- clean Ru(0001), reaction HfCp(NMe2)3 → Hf(C5H5)(NMe2)2* + NMe2* (HfCp(NMe2)3 = (cyclopentadienyl)tris(dimethylamido)hafnium) at a full inhibitor layer of 1-octanethiol (bound by OctSH → C8H17S* + ½ H2; 5.7 per nm²), 1.57 nm² cell, gas at 10 Pa: transition-state theory on r2SCAN+rVV10 (remark: not checked against measurements; a structure isn't fully relaxed; a surface atom is drawn up, over an unknown barrier; from a constrained structure, not a true saddle; the final products' energy is unknown; the inhibitors move aside, over an unknown barrier; with estimated vibrations) log10(r$_{net}$ / s⁻¹) per site at 150 °C, competing reactions neglected -99.8, log10(r$_{net}$ / s⁻¹) per site at 250 °C, competing reactions neglected -82.0, log10(r$_{net}$ / s⁻¹) per site at 350 °C, competing reactions neglected -70.0